Computed values

When the reaction Ru(C2H5)Cp(CO)2* + O* → Ru(C2H5)Cp(CO)* + CO2* on Ru(10-11) is calculated with harmonic transition-state theory on rev-vdW-DF2 (remark: this method missed its lab check on barriers; the saddle is only one stage's, and another may be higher; the barrier may be far too high, as the path may not begin at the reactant's lowest pose; DFT didn't follow the whole path), the log10 k_fwd (s⁻¹ per site, unit coverages) at 200 °C is -5.2, the log10 k_fwd (s⁻¹ per site, unit coverages) at 300 °C is -2.0 and the log10 k_fwd (s⁻¹ per site, unit coverages) at 400 °C is 0.2.